Rb3MgH5 (space group I4/mcm), point defect Na_Rb (8-fold site), 1 of 12 replaced; DFT-HSE06 (remark: doubtful: the result may have an error that comes from the set-up or the analysis); mean distance from the doped site to its 8 nearest neighbours 3.052 Å
indium(III) antimonide-IV (space group Cmcm), point defect Ir_In (site 1 of 2), 1 of 12 replaced; DFT-PBEsol; mean distance from the doped site to its 8 nearest neighbours 3.002 Å; change in volume per atom -1.873 %
orthorhombic CaZrO3 (space group Pnma), Mo substituting for Ca, 1 in 8; DFT-HSE06 (remark: doubtful: the result may have an error that comes from the set-up or the analysis); mean distance from the doped site to its 8 nearest neighbours 2.553 Å
tetragonal PTO, point defect Ta_Pb, 1 of 8 replaced; DFT-r2SCAN (remark: doubtful: a label or description may not fit the structure that was computed); mean distance from the doped site to its 8 nearest neighbours 2.499 Å